Computed values

Crystal; System; Functional; Remark; ¹⁷O quadrupolar coupling constant C_Q [MHz]
amorphous InGaZnO4; "O atom (bonded to 3 In and 1 Zn; 3.09 Å from the defect) at an O vacancy holding two H (charge 0; as two H on metals; the missing O was bonded to 1 In, 1 Ga and 1 Zn; nearest metals Ga at 1.8 Å, Zn at 2.2 Å, In at 2.3 Å, Zn at 2.8 Å and Ga at 3.6 Å)"; LAK on r²SCAN geometries; "such values missed their lab check; a learned potential made the glass; includes a lasting rearrangement of the glass"; -3.36